Calculated properties

According to HSE06@PBE, Hf₃S₅Te (space group R3) has a theoretical E_gap of 1.39 eV. At the DFT (r2SCAN) level, a neutral Ga vacancy (site 4 of 4) in Ga2AlAs3 (space group P1) (24-atom cell) (remark: doubtful) shows a net spin magnetisation per cell of 0.477 μ_B and a largest atomic spin magnetic moment of 0.086 μ_B. According to DFT (r2SCAN), Sc₃AlN₄ (space group Pmmm) has a formation energy per atom of -1.93 eV/atom. At the DFT-PBEsol level, Mo₂CuNiAl₈ (space group P4/mmm) shows a near-Fermi-level density of states (DOS, window half-width ≈ 0.4 eV) of 0.196 states/eV per atom. At the DFT-PBE level, cubic perovskite strontium tin oxide shows a double refraction (ne − no) of 0.000. At the DFT (LDA) level, the (110) surface plane of WMo₄ (space group I4/m) (slab thickness = 9.9 Å) shows a surface energy γ of 3.60 J/m2. At the PBE+D3(BJ) level, Si at the In position (SiIn) (next to 1 In and 3 Te) in In₃GaTeSe₃ (space group P3m1) (1 out of 12) shows an a of 4.024 angstrom, a ⟨d⟩ from the doped site to its 4 NNs of 2.612 angstrom and a change in average atomic volume of -1.657 %. At the DFT-PBEsol level, Ir₂Cu (space group I4/mcm) shows an a of 6.117 angstrom, a unit-cell edge length c of 4.316 angstrom, a mass density of 18.43 g cm⁻³, an average nearest-neighbour interatomic distance of 2.394 angstrom and a separation of the closest pair of atoms of 2.158 angstrom. At the PW91 level, a two-dimensional structure of Hf₃TiSSe₇ (space group Cm) (thickness 1 layer) shows an EA of 5.21 eV. According to DFT (r2SCAN), the (11-20) surface of TaNbCN (space group P3m1) (9.0 Å film) has a WF of 4.23 eV. At the HSE06@PBE level, BeZnSTe (space group R3m) shows a theoretical min. direct gap of 1.696 eV. According to RPBE, the (101̄1) surface plane of indium metal (space group R3̄m) (slab thickness = 11.5 Å) (remark: doubtful: it includes the strain energy of another functional's geometry) has a surface energy γ of 0.23 J/m2. When In (I4/mmm) is measured, the mean surface energy is 0.674 J/m² (high temperature, near melting point). At the DFT-PBE level, the (010) surface plane of PtPdGe₂ (space group Pmn2₁) (slab thickness = 5.7 Å) shows a WF of 4.57 eV. At the DFT (LDA) level, the (112̄0) surface plane of CdZnSe₂ (space group P3m1) (slab thickness = 8.3 Å) shows a surface energy γ of 0.38 J/m2. At the SevenNet-l3i5 (machine-learned potential) level, Al3GaTe3Se (space group Immm) shows a K0 of 43 GPa. At the WC level, the (100) surface of alpha-TiO (space group C2/m) (7.9 Å film) shows a near-Fermi-level density of states (DOS, window half-width ≈ 0.2 eV) of 0.691 states/eV per atom.